compound  symmetry  theory  result
tetragonal Br$_{4}$I$_{2}$TiTl$_{2}$  I4/mmm, #139  r2SCAN+rVV10  zz component of the Tl electric-field-gradient tensor in its principal axis system 7.64 ×10²¹ V/m²; Tl-site field-gradient asymmetry parameter 0.00; zz component of the Ti electric-field-gradient tensor in its principal axis system 3.33 ×10²¹ V/m²; Ti-site field-gradient asymmetry parameter 0.00; modulus of the titanium nuclear quadrupole coupling e²Qq/h 19.9 MHz; highest-frequency Ti NQR line 4.27 MHz
tetragonal Ga$_{4}$MoRh$_{5}$  P4/mmm, #123  DFT (r2SCAN)  zz component of the Mo electric-field-gradient tensor in its principal axis system 3.52 ×10²¹ V/m²; Mo-site field-gradient asymmetry parameter 0.00; modulus of the molybdenum nuclear quadrupole coupling e²Qq/h 1.87 MHz; highest-frequency Mo NQR line 0.562 MHz
La6PtSe3S2  C2/m  r2SCAN+rVV10  zz component of the S electric-field-gradient tensor in its principal axis system 0.51 ×10²¹ V/m²; S-site field-gradient asymmetry parameter 0.05; modulus of the sulfur nuclear quadrupole coupling e²Qq/h 0.855 MHz; highest-frequency S NQR line 0.428 MHz
monoclinic AgCl$_{6}$CoLi  C2/c, #15  r2SCAN+U  zz component of the Li electric-field-gradient tensor in its principal axis system 0.06 ×10²¹ V/m²; Li-site field-gradient asymmetry parameter 0.21; modulus of the lithium nuclear quadrupole coupling e²Qq/h 0.061 MHz; highest-frequency Li NQR line 0.031 MHz; zz component of the Ag electric-field-gradient tensor in its principal axis system -9.57 ×10²¹ V/m²; Ag-site field-gradient asymmetry parameter 0.17
Nb2FeB2  P4/mbm  DFT (r2SCAN)  zz component of the Nb electric-field-gradient tensor in its principal axis system -2.53 ×10²¹ V/m²; Nb-site field-gradient asymmetry parameter 0.96; modulus of the niobium nuclear quadrupole coupling e²Qq/h 19.6 MHz; highest-frequency Nb NQR line 3.01 MHz; zz component of the Fe electric-field-gradient tensor in its principal axis system -0.64 ×10²¹ V/m²; Fe-site field-gradient asymmetry parameter 0.00
Mg4HfIn5  P4/mmm  DFT (r2SCAN)  zz component of the Hf electric-field-gradient tensor in its principal axis system 16.5 ×10²¹ V/m²; Hf-site field-gradient asymmetry parameter 0.00; modulus of the hafnium nuclear quadrupole coupling e²Qq/h 1345 MHz; highest-frequency Hf NQR line 288 MHz
trigonal CuLuSSe  P3m1, #156  DFT (r2SCAN)  zz component of the Lu electric-field-gradient tensor in its principal axis system 5.86 ×10²¹ V/m²; Lu-site field-gradient asymmetry parameter 0.00; modulus of the lutetium nuclear quadrupole coupling e²Qq/h 495 MHz; highest-frequency Lu NQR line 106 MHz; zz component of the Cu electric-field-gradient tensor in its principal axis system -1.85 ×10²¹ V/m²; Cu-site field-gradient asymmetry parameter 0.00
tetragonal AsGeMnO  P4/nmm, #129  r2SCAN+rVV10  zz component of the O electric-field-gradient tensor in its principal axis system -0.01 ×10²¹ V/m²
hexagonal HgSnSr  P6$_{3}$mc, #186  DFT (r2SCAN)  zz component of the Sr electric-field-gradient tensor in its principal axis system 1.05 ×10²¹ V/m²; Sr-site field-gradient asymmetry parameter 0.00; modulus of the strontium nuclear quadrupole coupling e²Qq/h 7.71 MHz; highest-frequency Sr NQR line 1.29 MHz; zz component of the Sn electric-field-gradient tensor in its principal axis system -2.87 ×10²¹ V/m²; Sn-site field-gradient asymmetry parameter 0.00
tetragonal Ba$_{2}$O$_{4}$Sb  I4/mmm, #139  DFT (r2SCAN)  zz component of the Ba electric-field-gradient tensor in its principal axis system -6.63 ×10²¹ V/m²; Ba-site field-gradient asymmetry parameter 0.00; modulus of the barium nuclear quadrupole coupling e²Qq/h 37.8 MHz; highest-frequency Ba NQR line 18.9 MHz; zz component of the Sb electric-field-gradient tensor in its principal axis system -6.57 ×10²¹ V/m²; Sb-site field-gradient asymmetry parameter 0.00
tetragonal ClI$_{4}$Np  I4/m, #87  r2SCAN+rVV10  zz component of the I electric-field-gradient tensor in its principal axis system 19.2 ×10²¹ V/m²; I-site field-gradient asymmetry parameter 0.14; modulus of the iodine nuclear quadrupole coupling e²Qq/h 319 MHz; highest-frequency I NQR line 95.2 MHz; zz component of the Cl electric-field-gradient tensor in its principal axis system 8.12 ×10²¹ V/m²; Cl-site field-gradient asymmetry parameter 0.35
cubic F$_{6}$InMoRb$_{2}$  Fm$\bar{3}$m, #225  r2SCAN+U  zz component of the Rb electric-field-gradient tensor in its principal axis system 0.00 ×10²¹ V/m²; zz component of the In electric-field-gradient tensor in its principal axis system -0.006 ×10²¹ V/m²; In-site field-gradient asymmetry parameter 0.00; modulus of the indium nuclear quadrupole coupling e²Qq/h 0.112 MHz; highest-frequency In NQR line 0.019 MHz; zz component of the Mo electric-field-gradient tensor in its principal axis system 0.007 ×10²¹ V/m²
orthorhombic Hf$_{3}$In$_{2}$PdPt$_{2}$Zn  Amm2, #38  DFT (r2SCAN)  zz component of the Pd electric-field-gradient tensor in its principal axis system 6.75 ×10²¹ V/m²; Pd-site field-gradient asymmetry parameter 0.32; modulus of the palladium nuclear quadrupole coupling e²Qq/h 108 MHz; highest-frequency Pd NQR line 31.7 MHz; zz component of the Zn electric-field-gradient tensor in its principal axis system 1.52 ×10²¹ V/m²; Zn-site field-gradient asymmetry parameter 0.48
tetragonal Ba$_{2}$PPtRu  P4/nmm, #129  r2SCAN+rVV10  zz component of the Ru electric-field-gradient tensor in its principal axis system 0.68 ×10²¹ V/m²; Ru-site field-gradient asymmetry parameter 0.00; modulus of the ruthenium nuclear quadrupole coupling e²Qq/h 7.55 MHz; highest-frequency Ru NQR line 2.27 MHz; zz component of the P electric-field-gradient tensor in its principal axis system -1.70 ×10²¹ V/m²; P-site field-gradient asymmetry parameter 0.00
tetragonal CaFe$_{2}$Si$_{2}$  I4/mmm, #139  DFT (r2SCAN)  zz component of the Ca electric-field-gradient tensor in its principal axis system -1.22 ×10²¹ V/m²; Ca-site field-gradient asymmetry parameter 0.24; modulus of the calcium nuclear quadrupole coupling e²Qq/h 1.20 MHz; highest-frequency Ca NQR line 0.256 MHz; zz component of the Fe electric-field-gradient tensor in its principal axis system -1.59 ×10²¹ V/m²; Fe-site field-gradient asymmetry parameter 0.24
Rb2Hg2ThI6  C2/m  r2SCAN+rVV10  zz component of the Rb electric-field-gradient tensor in its principal axis system 1.81 ×10²¹ V/m²; Rb-site field-gradient asymmetry parameter 0.26; modulus of the rubidium nuclear quadrupole coupling e²Qq/h 5.84 MHz; highest-frequency Rb NQR line 2.95 MHz; zz component of the Th electric-field-gradient tensor in its principal axis system 2.92 ×10²¹ V/m²; Th-site field-gradient asymmetry parameter 0.38
orthorhombic B$_{4}$Mn$_{5}$Y$_{2}$  Fmmm, #69  DFT (r2SCAN)  zz component of the Y electric-field-gradient tensor in its principal axis system -5.46 ×10²¹ V/m²; Y-site field-gradient asymmetry parameter 0.23; zz component of the B electric-field-gradient tensor in its principal axis system 0.86 ×10²¹ V/m²; B-site field-gradient asymmetry parameter 0.50; modulus of the boron nuclear quadrupole coupling e²Qq/h 0.849 MHz; highest-frequency B NQR line 0.442 MHz
orthorhombic CaIr$_{2}$La$_{4}$  Ima2, #46  DFT (r2SCAN)  zz component of the Ca electric-field-gradient tensor in its principal axis system 2.78 ×10²¹ V/m²; Ca-site field-gradient asymmetry parameter 0.40; modulus of the calcium nuclear quadrupole coupling e²Qq/h 2.74 MHz; highest-frequency Ca NQR line 0.579 MHz
Mg16InAl12  I-43m  DFT (r2SCAN)  zz component of the In electric-field-gradient tensor in its principal axis system 0.00 ×10²¹ V/m²; zz component of the Al electric-field-gradient tensor in its principal axis system 0.15 ×10²¹ V/m²; Al-site field-gradient asymmetry parameter 0.49; modulus of the aluminum nuclear quadrupole coupling e²Qq/h 0.526 MHz; highest-frequency Al NQR line 0.151 MHz
Ca2Sb  P4/nmm  r2SCAN+rVV10  zz component of the Sb electric-field-gradient tensor in its principal axis system 1.49 ×10²¹ V/m²; Sb-site field-gradient asymmetry parameter 0.00; modulus of the antimony nuclear quadrupole coupling e²Qq/h 19.6 MHz; highest-frequency Sb NQR line 5.87 MHz
tetragonal AuNbTi$_{2}$  P4/mmm, #123  DFT (r2SCAN)  zz component of the Ti electric-field-gradient tensor in its principal axis system 1.90 ×10²¹ V/m²; Ti-site field-gradient asymmetry parameter 0.32; modulus of the titanium nuclear quadrupole coupling e²Qq/h 11.4 MHz; highest-frequency Ti NQR line 2.41 MHz; zz component of the Nb electric-field-gradient tensor in its principal axis system -8.31 ×10²¹ V/m²; Nb-site field-gradient asymmetry parameter 0.00
Li2ZnH4  Pnma  DFT (r2SCAN)  zz component of the Zn electric-field-gradient tensor in its principal axis system -3.47 ×10²¹ V/m²; Zn-site field-gradient asymmetry parameter 0.79; modulus of the zinc nuclear quadrupole coupling e²Qq/h 10.2 MHz; highest-frequency Zn NQR line 2.80 MHz
tetragonal AgLa$_{2}$Y$_{2}$  I4/mmm, #139  DFT (r2SCAN)  zz component of the Ag electric-field-gradient tensor in its principal axis system -2.95 ×10²¹ V/m²; Ag-site field-gradient asymmetry parameter 0.00
tetragonal AsInLa  P4/nmm, #129  r2SCAN+rVV10  zz component of the La electric-field-gradient tensor in its principal axis system 7.76 ×10²¹ V/m²; La-site field-gradient asymmetry parameter 0.00; modulus of the lanthanum nuclear quadrupole coupling e²Qq/h 38.6 MHz; highest-frequency La NQR line 8.28 MHz; zz component of the In electric-field-gradient tensor in its principal axis system -6.69 ×10²¹ V/m²; In-site field-gradient asymmetry parameter 0.00